* tetragonal (P42/nmc) phase of HfO₂ doped with Ho on 6.25% of cation sites, with 1.56% of the O sites vacant for charge compensation, stress-free, one quasi-random Hf30Ho2O63 cell: DFT (PBEsol) (remark: the same calculation in r2SCAN+rVV10 missed its lab check) energy relative to the polar Pca21 phase 37.7 meV per formula unit
* tetragonal P42/nmc HfO₂ co-doped with Gd on 12.5% of cation sites and F on 6.25% of anion sites, stress-free, one quasi-random Hf28Gd4O60F4 cell: r2SCAN+rVV10 (remark: this method missed its lab check; the tetragonal cell is distorted, and is tetragonal only on average) energy relative to the polar Pca21 phase 31.7 meV per formula unit
* antipolar orthorhombic Pbca ZrO₂ with cation fractions of 3.12% lanthanum and 3.12% vanadium, stress-free, one quasi-random Zr30LaVO64 cell: HSE06 on r2SCAN+rVV10 geometries (remark: not checked against measurements) energy relative to the polar Pca21 phase 7.7 meV per formula unit
* antipolar orthorhombic (Pbca) ZrO2 with Al on 3.12% of the cation sites and H on 1.56% of the anion sites, stress-free, one quasi-random Zr31AlO63H cell: HSE06 on r2SCAN+rVV10 geometries (remark: not checked against measurements) energy relative to the polar Pca21 phase 2.1 meV per formula unit
* ZrO₂ (tetragonal, P42/nmc) with 1.56% of the anions replaced by Se, stress-free, Zr32O63Se cell: DFT (PBEsol) (remark: the same calculation in r2SCAN+rVV10 missed its lab check) energy relative to the polar Pca21 phase 39.0 meV per formula unit
* Mg/Nb co-substituted Hf₀.₅Zr₀.₅O₂ (monoclinic, P21/c) with cation fractions of 6.25% and 12.5%, respectively, stress-free, one quasi-random Hf13Zr13Nb4Mg2O64 cell: r2SCAN+rVV10 (remark: not checked against measurements) energy relative to the polar Pca21 phase -52.3 meV per formula unit
* monoclinic (P21/c) ZrO2 with Y on 3.12% of the cation sites and H on 1.56% of the anion sites, stress-free, one quasi-random Zr31YO63H cell: r2SCAN+rVV10 (remark: not checked against measurements) energy relative to the polar Pca21 phase -31.0 meV per formula unit
* ZrO₂ (tetragonal, P42/nmc) with [Al] = 12.5% of cation sites, compensating [V_O] = 3.12% of O sites and the dopants filling consecutive cation planes normal to the FE-phase b axis one by one, stress-free, Zr28Al4O62 cell: HSE06 on r2SCAN+rVV10 geometries (remark: the same calculation in r2SCAN+rVV10 missed its lab check; the polar phase is strongly distorted) energy relative to the polar Pca21 phase -26.1 meV per formula unit
* HfO₂ in the monoclinic P21/c structure, Ca content 3.12% of cation sites, oxygen-vacancy content 1.56% compensating and 3.12% uncompensated, per oxygen site, stress-free, one quasi-random Hf31CaO61 cell: r2SCAN meta-GGA (remark: not checked against measurements; a structure wasn't relaxed in its final electronic state; sensitive to the k-mesh or electronic state) energy relative to the polar Pca21 phase -45.1 meV per formula unit
* Si/Ti co-substituted HfO₂ (monoclinic, P21/c) with cation fractions of 3.12% and 3.12%, respectively, stress-free, one quasi-random Hf30SiTiO64 cell: r2SCAN+rVV10 (remark: not checked against measurements) energy relative to the polar Pca21 phase -44.6 meV per formula unit
* Ca-substituted m-phase Hf₀.₂₅Zr₀.₇₅O₂ (P21/c) with a Ca cation fraction of 6.25% and a compensating O-vacancy fraction of 3.12%, stress-free, one quasi-random Zr23Hf7Ca2O62 cell: r2SCAN+rVV10 (remark: not checked against measurements) energy relative to the polar Pca21 phase -25.7 meV per formula unit
* Ca/Mo co-substituted HfO₂ (monoclinic, P21/c) with cation fractions of 3.12% and 3.12%, respectively, stress-free, one quasi-random Hf30CaMoO64 cell: DFT-LDA (remark: not checked against measurements) energy relative to the polar Pca21 phase -44.1 meV per formula unit